First-principles data

compound & space group & functional & remark & net magnetic moment μ [μB/atom] \\
\hline
Cs₂CaLuI₆ & #187 & r2SCAN & - & 0.00 \\
Er₃Ni₂Al₂Si₂ & #38 & PBEsol & 4f moments left out & 0.00 \\
NbRh & #51 & PBE & - & 0.00 \\
PbCdIn2Te4 & P4/mmm & r2SCAN+rVV10 & - & 0.00 \\
YFe₂B₂ & #70 & PBE & - & 0.04 \\
CuBr2 & C2/m & HSE06+D3 & - & 0.00 \\
SrPt₂ZnGa & #107 & r2SCAN & - & 0.00 \\
LiCaH₃ & #167 & r2SCAN & - & 0.00 \\